DFT results

At the B2GP-PLYP-D3(BJ)//ωB97X-D3(BJ) level, the gas-phase ion-pair formation e⁻ + HO2 → OH⁺ + O⁻ + e⁻ (parent molecule: hydroperoxyl radical) (remark: not checked against measurements) shows a 0 K thermochemical limit for the reaction of 14.19 eV.

According to PBE0-D3(BJ)//ωB97X-D3(BJ), the gas-phase dissociative ionization e⁻ + B(vinyl)Cl2 → BCl2⁺ + C2H3 + 2 e⁻ (remark: not checked against measurements) has a 0 K thermochemical limit for the reaction of 12.30 eV.

According to HSE06 on r2SCAN geometries, interstitial Cu in amorphous Si2N2O (in the 0 charge state, mean over the most stable site of each cell) (remark: not checked against measurements; a learned potential made the glass; charge or spin leaves the guest in some cells; the guest binds to a flaw of the glass in some cells) has a dissolution energy with respect to a free Cu atom of -1.11 eV.

At the ωB97M-V//ωB97X-D3(BJ) level, gaseous ZnEt(NH2) (name: amido(ethyl)zinc) shows a N 2p character of the orbital vacated on vertical ionization of 92 % and a hole-orbital RMS radius (vertical ionisation) of 1.3 Å.

According to harmonic transition-state theory on optB88-vdW//rev-vdW-DF2, the reaction B2* → 2 B* on Ni-terminated δ-Ni2Si(100) (axes b < a < c) (remark: the same calculation in rev-vdW-DF2 missed its lab check on barriers; the saddle has no imaginary mode on a rigid slab; the surface itself rearranges) has a log10 of the forward rate constant in s⁻¹ at 200 °C of 8.7, a log10 of the forward rate constant in s⁻¹ at 300 °C of 9.5 and a log10 of the forward rate constant in s⁻¹ at 400 °C of 10.0.

According to ωB97M-V//ωB97X-D3(BJ), the gas-phase dissociation CBr2I2⁻ → CBrI2⁻ + Br (remark: not checked against measurements) has a dissociation energy at 0 K of 1.69 eV.

According to ωB97M-V//PBE0-D3(BJ), the gas-phase reaction Hf(MeCp)(OH)3 → Hf(MeCp)(OH)2 + OH (remark: not checked against measurements) has a bond dissociation enthalpy (BDE) at 298 K of 517.8 kJ mol⁻¹, a reaction free energy at 298 K and 1 bar of 471 kJ mol⁻¹, a reaction free energy at 500 K and 1 bar of 440 kJ mol⁻¹ and a reaction free energy at 700 K and 1 bar of 410 kJ mol⁻¹.

According to LAK on r2SCAN geometries, SiGe (F-43m) at 6.25% C occupancy of the Ge site (1.5×10²¹ C atoms per cm³) (chemically ordered alloy, periodic neutral impurities, r2SCAN lattice of the undoped host, spin-orbit coupling neglected) (remark: not checked against measurements) has a conduction band energy at the L point with respect to the CBM in the pristine host of 0.451 eV.

At the rev-vdW-DF2 on r2SCAN+rVV10 geometries level, one NH3 molecule in PSG with a cation fraction P/(P + Si) of 1/9 (model Si32P4O74) (remark: not checked against measurements; the glass is a bond-switching model; in some cells a lower path may be missing) shows a median permeation barrier over 5 cells (highest point on the lowest-barrier path through the glass, relative to the free gas) of 0.29 eV and a median percolation barrier for diffusion through 5 glass cells, each measured from its deepest site of 1.05 eV.

According to scalar-relativistic r2SCAN, the isolated neutral Mg–Fe diatomic system (energetically lowest electronic state obtained) has a HOMO level at 1 Å separation of -3.01 eV, a HOMO level at 1.1 Å separation of -3.12 eV, a HOMO level at 1.2 Å separation of -3.47 eV, a HOMO level at 1.3 Å separation of -3.09 eV, a HOMO level at 1.4 Å separation of -2.80 eV and a HOMO level at 1.5 Å separation of -3.70 eV.

According to DFT-HSE06, interstitial Y in diamond cubic Si (Fd-3m) (in its lowest form at each charge) (remark: the spin is unsure) has a (1+/2+) CTL above the VBM of 0.61 eV, a ∂(ε(+2/+1) − E_VBM)/∂P of -16 meV/GPa and a d(E_C − E_T)/dp, +2/+1 level of -2 meV/GPa.

At the ωB97M-V//ωB97X-D3(BJ) level, the gas-phase dissociation CH2FCHF2⁻ (in loosely held pieces) → CHF2CH2⁻ (as loosely held pieces) + F (parent molecule: 1,1,2-trifluoroethane) (remark: not checked against measurements; the ion is at best metastable) shows a dissociation energy at 0 K of 2.40 eV.

According to ωB97M-V/SMD//B3LYP-D4, the Si–O bond-breaking reaction in aqueous HF2⁻ etching of strained SiO2, modeled at SiF2-O in the ring cluster SiF2O(SiH2O)2 (associative pathway, 3 additional explicit waters, etchant concentration 1 mol/L) (remark: this method missed its lab check) has a ΔE‡_elec(gas) contribution to ΔG‡ (25 °C) of -84.7 kJ mol⁻¹, a continuum solvation correction ΔΔG_solv to the free-energy barrier at 25 °C of 45.5 kJ mol⁻¹, a ΔZPE‡ at 25 °C of 7.3 kJ mol⁻¹, a thermal enthalpy contribution to ΔG‡ at 25 °C of 2.9 kJ mol⁻¹ and an entropic contribution (−TΔS‡) to the Gibbs free energy of activation at 25 °C of 47.1 kJ mol⁻¹.

At the r2SCAN+rVV10 level, t-phase ZrO2 (space group P42/nmc) with 3.12 cation% Lu and 3.12 cation% Nb (unstressed, disorder represented by a single Zr30LuNbO64 quasirandom cell) (remark: this method missed its lab check) shows a mean static relative permittivity at constant strain of 48.4, a minimum principal value of the static relative permittivity tensor at fixed strain of 18.7, an intermediate principal static dielectric constant at constant strain of 61.6 and a highest principal static relative permittivity at constant strain of 64.9.

According to DFT-PBEsol, Bi solute substituting for Al at the edge dislocation with Burgers vector 1/2⟨110⟩ in cubic aluminum (#225) (b = 1/2⟨110⟩, line direction ⟨112⟩, slip plane (111), defect spacing of 9.8 Å along the line) has a Bi nearest-neighbour distance at the dislocation core of 2.89 Å, a net charge of Bi at the dislocation core from Löwdin population analysis of 0.29 e, a distance of the lowest-energy site from the dislocation core centre of 1.7 Å and an excess Voronoi cell volume at its preferred segregation site in the solute-free core of 7.5 %.

According to RPBE on rescaled r2SCAN geometries, H bound to the Ti vacancy in hexagonal AlCTi2 (#194) (H coordinated by 3 Ti, one Al displaced from its lattice site onto the Ti sublattice) (remark: not checked against measurements; the lone vacancy reconstructs, with one Al atom moved from its own site to a site of Ti) has a binding energy E_b between the vacancy and the H interstitial (zero-point vibrations omitted, positive if binding is favourable) of 0.72 eV and a H–vacancy binding energy (relative to interstitial H, positive for attraction, with r2SCAN ZPE correction) of 0.76 eV.

According to transition-state theory on optB88-vdW//r2SCAN+rVV10, the reaction C4H9S* + H2 → BuSH + H* at a full inhibitor layer of butanethiol (bound by BuSH + OH* → C4H9S* + H2O; 3.3 per nm²) on amorphous HfO2 surface with an OH density of 6.7 nm⁻² (1.19 nm² surface unit cell, gas-phase pressure of 10 Pa) (remark: r2SCAN+rVV10 missed its lab check on layers' densities and losses; one patch of a glass that a learned potential made) has a log10 of the net rate per site in s⁻¹ at 150 °C, ignoring competing reactions of -20.2, a log10 of the net rate per site in s⁻¹ at 250 °C, ignoring competing reactions of -15.3, a log10 of the net rate per site in s⁻¹ at 350 °C, ignoring competing reactions of -12.4 and a log10 of the net rate per site in s⁻¹ at 450 °C, ignoring competing reactions of -10.2.

According to optB88-vdW//rev-vdW-DF2, the surface reaction SiF2N(CH3)2_ads → N(CH3)2_ads + SiF2_ads on tetragonal MoSi2(112), Si termination (remark: the same calculation in rev-vdW-DF2 missed its lab check) has an energy barrier for the surface reaction from the adsorbed initial state of 0.65 eV.

At the ωB97X-D3(BJ) level, gaseous AlHF⁺ (singlet, cation of: fluorohydridoaluminium) shows a R_Al–H of 1.541 Å, a R_Al–F of 1.598 Å and a ∠F–Al–H of 180 degrees.

At the PBEsol ΔSCF on r2SCAN+rVV10 geometries level, a C atom (bonded to H, 2 C and Ru, and to Ru of the surface) of intact adsorbed Ru(EtCp)2 on O-precovered Ru(0001) (0.25 ML, hcp sites, 2×2) (at a coverage of 0.99/nm²) (remark: not checked against measurements) shows a ΔE_B(C 1s) after adding the work function Φ of the adsorbate-free surface, relative to C bound to H, 2 C and Ru in gaseous (EtCp)2Ru (1.43, 1.43 and 2.18 Å from its non-H neighbors) of -0.14 eV.

According to PBE0-D3(BJ)/SMD//B3LYP-D4 with no outer waters, the aqueous conversion of [Fe(C2H6O7P2)(OH)(H2O)3] (octahedral, sextet, ligand bound by 2 phosphoryl O, protonated at alcohol O and phosphoryl O ×2) to [Fe(C2H5O7P2)(H2O)4] (octahedral, sextet, ligand bound by 2 phosphoryl O, protonated at alcohol O and phosphoryl O) (balanced by liquid water; ligand, in any protonation state: 1-hydroxyethane-1,1-diphosphonate) (remark: not checked against measurements) has a change in standard Gibbs free energy at 25 °C of 8.1 kJ mol⁻¹.

At the scalar-relativistic CCSD(T) level, the isolated neutral Rb–W diatomic system (lowest electronic state found, relative to the separated-atom limit) (remark: not checked against measurements; lacks spin-orbit coupling, which matters here; less sure, as one determinant describes the pair poorly) shows an interaction potential at an internuclear distance of 2.4 Å of 0.305 eV, an interaction potential at an internuclear distance of 2.6 Å of -0.437 eV and an interaction potential at an internuclear distance of 2.8 Å of -0.876 eV.

At the CCSD(T)//ωB97X-D3(BJ) level, the gas-phase ion-pair formation e⁻ + iPrNH2 → (CH3)2CNH2⁺ + H⁻ + e⁻ (parent molecule: isopropylamine) (remark: not checked against measurements) shows a 0 K thermochemical limit for the reaction of 8.42 eV.

At the PBEsol + Landauer transport level, Zn substituting for Ni at the Σ3 (112)[1-10] symmetric tilt grain boundary in CsCl-type NiAl (2.49 solute atoms per nm²) (remark: the same calculation in r2SCAN missed its lab check on pure metals' clean boundaries; may not be converged) shows a solute contribution to the specific grain boundary resistance of 0.030 fΩ m², an areal resistance of 0.311 fΩ m², a ⟨R⟩, average electron reflection probability of 24.6 % and a conductance per area from the Landauer formula of 0.7912 ×10¹⁵ S/m².

According to DFT-r2SCAN, the polar Pca2₁ phase of ZrO2 with 6.25 cat.% Mg and compensating vacancies on 3.12% of O sites (σ = 0, Zr30Mg2O62 SQS (one configuration), homogeneous P reversal through Pbcm, O anions traversing the metal planes) (remark: not checked against measurements) has an activation barrier for ferroelectric switching of 143.3 meV per formula unit, a relative energy of the reversed state (initial state = 0, dopants not redistributed) of 21.1 meV per formula unit and a spontaneous polarisation along c, taken as half the switched charge of 72.3 μC/cm2.

According to DD-RSH-CAM, a P-on-Al substitution in cubic ordered In0.75Al0.25As (#215) (chemically ordered alloy) has a ZPL for capture of a valence-band hole (initial charge state +1) of 0.70 eV, a reorganization energy for hole capture by the q = +1 defect of 0.23 eV, a ⟨ħω⟩ (h⁺ capture, initial q = +1) of 22 meV, a lower bound on the Huang–Rhys factor S for hole capture in charge state +1 of 10.4, a classical hole capture barrier from the configuration coordinate diagram (initial charge +1) of 0.24 eV and a photoluminescence peak energy for radiative recombination of a valence-band hole with the defect in charge state +1 of 0.47 eV.

At the PBEsol ΔSCF on r2SCAN+rVV10 geometries level, a surface Rh atom (bonded to 9 Rh, and to Cl of the adsorbate; level with the adsorbate-free surface's top heavy atom; one of 6 alike) beside reacted Si2Cl6 (split into 2 × Cl2Si (on Rh) and 2 × Cl (on Rh)) on clean (111) surface of rhodium (at a coverage of 1.01/nm²) (remark: its lab check passed, but had no case like this; other products may be lower) shows a Rh 3d5/2 core-level binding energy relative to E_F (calibrated against one experimental peak) of 306.87 eV and a binding energy offset of the rhodium 3d5/2 photoemission peak from the substrate's own peak of -0.35 eV.

According to optB88-vdW//rev-vdW-DF2, the reaction Mo(PhMe)2* + O* → Mo(PhMe)* + cyclo[C(CH3)(O)CHCHCHCHCH]* on Mo(110) (remark: this method puts whole depositions too far uphill) has a reaction energy relative to isolated adsorbed species, without coadsorbate interactions of -1.38 eV.

According to HSE06 (relaxed in HSE06), the F_O defect in a-In-Ga-Zn-O with a cation ratio of In:Ga:Zn = 2:3:1 (oxygen position formerly bound to one gallium (1.87 Å) and two indium atoms (2.12, 2.14 Å)) (remark: a learned potential made the glass; not checked against measurements; one site in one model; includes a lasting rearrangement of the glass) has a (1-/1+) CTL below the CBM of -0.21 eV.

According to B3LYP-D4/C-PCM with no outer waters, aqueous [Sn(C2O4)(OH)2(H2O)2] (octahedral, singlet, ligand bound by 2 carboxyl O; ligand, in any protonation state: oxalate) has a Sn–O coordination distance for the bound carboxyl group of 2.105 Å, a Sn–OH distance of 1.994 Å and a length of the Sn–O(aqua) bond of 2.215 Å.

According to r2SCAN (VASP), substitutional Si on the Ge site at the I3 (T2) (0001) stacking fault in hexagonal germanium (#194) (defect charge of 0) has a relaxation volume at a bulk-like site far from the fault plane of -3.2 Å^3.

At the LC-ωPBE-D3(BJ)/SMD//B3LYP-D4 with no outer waters level, the aqueous conversion of [Cr(C2H8N2)(H2O)4]³⁺ (octahedral, quartet, ligand bound by 2 amine N) to [Cr(C2H9N2)(OH)(H2O)4]³⁺ (octahedral, quartet, ligand bound by 1 amine N, protonated at amine N) (balanced by liquid water; ligand, in any protonation state: ethylenediamine) (remark: not checked against measurements) shows a change in standard Gibbs free energy at 25 °C of 9.1 kJ mol⁻¹.